First-principles data

Formula & Symmetry & System & Functional & Remark & Result \\
\hline
CaMg2H6 & P4/mmm & - & LAK & - & volume 11.7 Å³ per atom \\
Sc2PSe & P4/mmm & - & r²SCAN & - & elastic Debye temperature 481.9 K \\
Nb5Ru & P4/mmm & +1.6% strain along [100], no Poisson relaxation & HSE06 & without LO-TO splitting & top optical phonon 246 cm⁻¹ \\
Ba2SrO3 & Immm & - & mBJ & doubtful & hole mass (harmonic mean over directions) 1.103 m_e \\
Cd2Sn2As2BiSb & C2 & external pressure of 0.5 GPa & HISS & - & volume 31.2 Å³ per atom \\
La3AuS6 & P-1 & (001) biaxial strain, ε = -2.4% & HSE06 & - & volume 25.5 Å³ per atom \\
Na2SrAsF & P4/mmm & - & LDA & - & lowest optical phonon at the zone centre (negative if imaginary) 59.64 cm⁻¹ \\
RuB & P-6m2 & - & PBEsol & - & density of states within about 0.2 eV of the Fermi level 0.269 states/eV per atom; mean Fermi velocity 6.753 10⁵ m/s; shear modulus (Hill average) 194.6 GPa; Young's modulus (Hill average) 488.6 GPa; elastic constant C11 569.5 GPa; elastic constant C12 202.0 GPa \\
PdPbS4 & C2/m & cell parameters taken from PdSnS4 & TASK & - & theoretical smallest direct gap 1.127 eV \\
ordered Zr2BSn0.5Ge0.5 & P-6m2 & cell parameters taken from Nb4B2SnGe & HSEsol & - & density of states within about 0.2 eV of the Fermi level 0.272 states/eV per atom \\
Cd2SSe & I41/amd & - & r²SCAN & without LO-TO splitting & top optical phonon 242 cm⁻¹ \\
Zn2HgGe3As6 & C2 & - & optPBE-vdW & - & theoretical band gap 0.00 eV \\
Ba2Cd2As2O & I4/mmm & - & r²SCAN & - & energy of formation -1.15 eV per atom \\
K3Na3SbAs2H3 & R3 & - & SOGGA & - & mean electron mass 0.19 electron masses \\
Sc2NbZn & P4/mmm & - & PBEsol & - & elastic Debye temperature 339.0 K \\
AuPt2Zn & I-4m2 & - & r²SCAN & - & lattice constant a 4.017 Å; lattice constant c 7.657 Å; density 17.54 g/cm³; mean distance to the nearest neighbour 2.775 Å; shortest distance from Zn to its first shell of neighbours 2.775 Å; longest distance from Zn to its first shell of neighbours 2.840 Å \\